Calculated properties

When the reactant complex of the gas-phase ligand exchange WH2Cp2 + Al(N(CH3)2)3 → WH(N(CH3)2)Cp2 + AlH(N(CH3)2)2 (2S+1 = 1) is calculated with ωB97X-D3(BJ), the entropy relative to the separated reactants at 298 K and 1 bar is -176.9 J/(mol K), the tungsten–aluminum interatomic distance for the additional bond joining the reactants is 2.99 Å, the Mayer bond order of the additional W–Al bond between the two reactants is 0.34, the hydrogen–aluminum interatomic distance for the additional bond joining the reactants is 2.27 Å, the Mayer bond order of the additional H–Al bond between the two reactants is 0.23 and the net Hirshfeld charge on the first reactant moiety is 0.38 e. When the reaction Hf-O + HBr → Hf-Br + H-O of one molecule with one Hf-O bond in glassy HfSiO4 (at one 2.01 Å bond selected for a low transition-state energy, attacked Hf coordinated by 6 O, leaving O by 1 Si and 1 Hf, Hf–O–Si angle 103°) is calculated with PBE0-D3(BJ) on r2SCAN+rVV10 geometries (remark: a learned potential made the glass), the computed HOMO–LUMO gap at Γ of the initial molecule-free cell is 6.71 eV. When a Ta dopant on a Hf site in hafnia (Pca21, No. 29) (charge 0, spin 1/2, about C1 symmetry, nucleus: Hf with 7 O at 2.04 to 2.25 Å, 3.52 Å from the atom with the most spin) is calculated with HSE06 (remark: hardly checked against measurements for such a metal; the electron may be partly the host's own; the isotropic part lacks core polarization), the ¹⁷⁷Hf HFC principal value A_ii (lowest in magnitude) is 10.4 MHz, the ¹⁷⁷Hf principal hyperfine coupling constant (middle by magnitude) is 11.1 MHz and the ¹⁷⁷Hf HFC principal value A_ii (greatest in magnitude) is 11.6 MHz. When the aqueous cleavage of the Si-H bond of Si-H on the dimer of a nine-atom cage cut from Si(100) and capped with H (a cluster model of silicon) by OH⁻ with N(CH3)4⁺ (with 3 extra water molecules treated explicitly, 1 mol L⁻¹ preassembled etchant, via an associative pathway) is calculated with LC-ωPBE-D3(BJ)/SMD//B3LYP-D4 (remark: this method missed its lab check), the Gibbs free energy of activation ΔG‡ at 25 °C for the greatest climb from the reactants or any previously reached minimum is 70.7 kJ mol⁻¹ and the common logarithm of the transition-state theory (TST) rate per bond per second with 1 molar pre-associated etchant at 25 °C is 0.4. We ran RPBE on In GB diffusion in bcc Mo (along the Σ3(112)[1-10] STGB) (remark: the same calculation in r2SCAN missed its lab check) and found that its migration energy of the substitutional indium–molybdenum vacancy complex along [1-10] is 1.58 eV and its migration energy of the substitutional indium–molybdenum vacancy complex along [11-1] is 1.36 eV. We ran ωB97X-D3(BJ) on the entrance-channel complex of the gas-phase SnHCl + BH3 → SnH2 + BH2Cl exchange reaction (2S+1 = 1) and found that its r(B–Cl) for the bond made in the reaction is 3.68 Å and its B-Cl Mayer bond order (bond formed by the reaction) is 0.02. We ran r2SCAN-D4/SMD//B3LYP-D4 on the aqueous reaction Si(CH3)2(OSiH3)(CH=CH2) + HF → SiF(CH3)2(CH=CH2) + SiH3(OH) (in pure water, 1 M undissociated molecules, continuum solvation only) (remark: checked against only a few measurements; the continuum hydrates HF too weakly) and found that its ΔG of reaction (25 °C) is -36.8 kJ mol⁻¹. When substitutional beryllium on an tungsten site in a-W2C (unweighted average over sites) is calculated with PBEsol on r2SCAN geometries (remark: not checked against measurements; a learned potential made the glass; some hops differ from the host atom's; sites were chosen for an easy hop of the host's atom), the solute–vacancy binding energy for an adjacent W vacancy (positive = attraction) is -0.28 eV and the activation energy offset from tungsten self-diffusion by vacancy hopping (migration energy difference minus vacancy binding energy) is -0.20 eV. We ran r2SCAN on hydrogen interstitial (H_i) in amorphous In-Hf oxide with In:Hf = 5:1 (S6 (155-atom structural model)) (remark: a learned potential made the glass; not checked against measurements; the RPA puts such levels lower in energy; the trap may ionise in a larger cell) and found that its defect level +1/-1 below E_C (positive = below the CBM), with each charge state at its minimum-energy site is -0.93 eV. We ran ωB97M-V//r2SCAN+rVV10 with a CCSD(T) cluster correction on the etch step (*N)2(*NH)SiF + HF(g) + NH3(g) → (*N)(*NH)SiF2 + *NH + NH3(g) (HF breaking the Si-N back bond (to *N), with NH3 as the proton's relay) on beta-Si3N4 (0001) surface bearing 6.0 NH2 and 6.0 NH per nm² (simulation cell with a 1.50 nm² cross-section parallel to the surface) (remark: r2SCAN+rVV10 missed its lab check on barriers; a better way to the gas may need less; a higher saddle may lie on the way; the saddle covers only a later part of the step) and found that its overall energy barrier, desorption included (largest energy rise from any state to any later state) is 1.22 eV. When a bilayer of H-WSTe (Te-W-S from the bottom) on H-WSTe (S-W-Te from the bottom) sliding from AbA BcB to AbA CaC stacking (stacking notation starts at the bottom, capitals mark anions) is calculated with r2SCAN+rVV10 (remark: not checked against measurements), the lattice const. (fixed to the 1L value) is 3.350 Å, the magnitude of the electrostatic potential step across a lone H-WSTe layer on this lattice is 1.459 V, the change in the electrostatic potential discontinuity, top-side minus bottom-side vacuum is 34.4 mV, the switchable 2D polarisation (half the magnitude of the change in vertical dipole per unit area) is 0.152 pC/m, the energy per unit area required to separate the layers is 21.40 meV Å⁻² and the energy barrier to lateral sliding of the layers is 12.33 meV per unit cell. When perovskite-type BaTiO3 in which calcium replaces 4 of the barium atoms and zirconium replaces 4 of the titanium atoms in 8 formula units (SQS, no configurational averaging, zero stress, space group: P1, pseudocubic axes: a ≤ b ≤ c) is calculated with PBEsol on r2SCAN+rVV10 geometries (remark: not checked against measurements), the average Born effective charge of O along the a axis is -2.92 e, the site-averaged b-axis Born effective charge of oxygen is -2.88 e and the ⟨Z*_cc⟩ of O is -2.72 e.